formula; space group; system; method; remark; result; measured
monoclinic Ga₂O₃; -; -; HSE06@PBE; -; theoretical bandgap energy 4.02 eV; band gap 4.6 eV (β)
NiCu₄La; Cmmm, no. 65; -; GGA-PBE; doubtful: it includes the strain energy of another functional's geometry; excess enthalpy over a mechanical mixture of P6/mmm LaNi₅ and P6/mmm LaCu₅ -18.35 meV/atom; -
R8 Ge; -; P_{Ge} center (site 2 of 2), sublattice concentration 1/32; GGA-PBEsol; -; substitutional energy 0.21 eV; -
Janus PtSSe; P3m1; sheet, 3 layers; rev-vdW-DF2; doubtful; ionization potential 6.02 eV; -
PdAg₃Co₄; R3̄m, no. 166; -; MACE-MPA-0 (machine-learned potential); doubtful: the cell and its end members may not have kept one structure; excess enthalpy over a mechanical mixture of R3̄m CoAg and R3̄m CoPd 11.11 meV/atom; -
Li4AlGa3C4; P-43m; -; GGA-PBEsol; -; "harmonic average of the effective mass of holes over crystal directions 0.410 m0; GH 128.4 GPa; E_VRH 289.6 GPa; highest Γ-point phonon frequency of the simulation cell 628.2 cm^-1; excess enthalpy over a mechanical mixture of F4̄3m LiGaC and F4̄3m LiAlC 1.035 meV/atom; VRH Poisson's ratio 0.128"; -
TaNb2N3; Amm2; -; GGA-PBE; doubtful; N(E) within ~0.2 eV of EF 0.080 states/eV per atom; -
rock-salt NaCl; Fm-3m; (110) surface, 9.9 Å film; GGA-PBEsol; -; γ_surf 0.36 J m⁻²; NaCl (Fm-3m): surface energy 0.3 J/m² (in air, splitting)
HfZr3NbN5; Cm; -; GGA-PBEsol; -; "lattice parameter a 10.60 Å; lattice parameter b 3.184 Å; unit-cell edge length c 7.801 Å"; -
GaAl₂ScO₆; R3, no. 146; -; PW91; doubtful: it includes the strain energy of another functional's geometry; excess enthalpy over a mechanical mixture of R3 Al₃GaO₆ and R3 Sc₃GaO₆ 32.74 meV/atom; -
GaInSe₂; R3m, no. 160; nanosheet, 3 monolayers; GGA-PBEsol; doubtful; ionization potential 5.66 eV; -
MoW₂NbS₈; P6̄m2, no. 187; -; r2SCAN+D3(BJ); doubtful; N(E) within ~0.4 eV of EF 0.182 states/eV per atom; -